CHfMoP [P3m1, No. 156] by PET-OMAD-S (machine-learned potential) -> elastic constant C44 139.8 GPa, Voigt-Reuss-Hill Poisson ratio ν_VRH 0.262, polycrystalline longitudinal sound velocity 6.149 km s⁻¹, v_t (polycrystal) 3.492 km s⁻¹, Debye temperature from elastic wave velocities 486.6 K
Ba2NbO6Ru [P4/mmm, No. 123] by MACE-MPA-0 (machine-learned potential) -> elastic constant C44 76.66 GPa, Voigt-Reuss-Hill Poisson ratio ν_VRH 0.302, polycrystalline longitudinal sound velocity 6.112 km s⁻¹, v_t (polycrystal) 3.254 km s⁻¹, Debye temperature from elastic wave velocities 448.6 K
Mg2Pt [Fm-3m, No. 225] by PBE -> elastic constant C44 22.67 GPa
GeSi6Sn3 [R3m, No. 160] by GFN1-xTB (tight binding) -> elastic constant C44 24.11 GPa